Compound	System	Theory	Result
intermediate in the aqueous cleavage of the Si-C bond of SiF3-CH3 (a cluster model of a low-k organosilicate) by H3PO4	3 further explicit waters, etchant at 1 mol/L, associative path; at this point: adduct	B3LYP-D4/C-PCM	Si-C distance (bond to the leaving group) 1.856 Å; Si-O distance (new bond) 1.706 Å; angle between the new bond and the bond to the leaving group 121 degrees
intermediate in the aqueous cleavage of the Si-C bond of Si(OH)3-CH3 (a cluster model of a low-k organosilicate) by H3PO4	3 further explicit waters, etchant at 1 mol/L, dissociative path; at this point: with the bond broken and nothing in its place	B3LYP-D4/C-PCM	Si-C distance (bond to the leaving group) 3.104 Å
second transition state in the aqueous cleavage of the Si-C bond of Si(OH)3-CH2Cl (a cluster model of a low-k film, as made or after a plasma) by HF2⁻	3 further explicit waters, etchant at 1 mol/L, associative path; at this point: Si-C breaks and 3 H transfers	B3LYP-D4/C-PCM	Si-C distance (bond to the leaving group) 2.757 Å; magnitude of the imaginary frequency 382 cm-1